| Formula | Space group | Method | Result |
|---|---|---|---|
| Ba3PdGe2 | Cmcm | DFT-r2SCAN | V/N 33 Å³ per atom |
| Mg3CdS4 | P-43m | DFT-r2SCAN | theoretical density 2.79 g/cc; decomposition energy (negative if stable) 24 meV per atom; cohesive energy per atom 3.69 eV per atom |
| TiCuAg2 | P4/nmm | DFT-r2SCAN | theoretical density 8.61 g/cc; decomposition energy (negative if stable) 55 meV per atom; cohesive energy per atom 3.60 eV per atom; density of states at the Fermi level 0.35 per eV per atom |
| ZrFeSi | Pnma | DFT-PBEsol | theoretical density 6.71 g/cc; decomposition energy (negative if stable) -32 meV per atom; density of states at the Fermi level 0.45 per eV per atom |
| Cs3CaSn2Br9 | Pnma | r2SCAN+rVV10 | calculated E_g^dir 3.00 eV |
| La4Rh3 | I-43d | r2SCAN+rVV10 | theoretical density 8.07 g/cc; cohesive energy per atom 5.62 eV per atom; density of states at the Fermi level 0.719 per eV per atom |
| Ru3GaGe2 | P-3m1 | DFT-r2SCAN | bulk modulus B 232 GPa |
| Zr3SnC2Sb | P2_1/m | DFT-r2SCAN | V/N 18 Å³ per atom |
| VTeO4F | P2_1 | r2SCAN+rVV10 | V/N 13 Å³ per atom |
| Sn(NO3)4 | P21/c | r2SCAN+rVV10 | modulus of elasticity in shear 7 GPa; Young's modulus E 19 GPa |
| Y3ScO6 | Ia-3 | DFT-r2SCAN | ΔH_f -3.9 eV per atom |
| Ra2Ba2O(O2)3 | Pmma | r2SCAN+rVV10 | total magnetic moment per atom 0.0 μB per atom |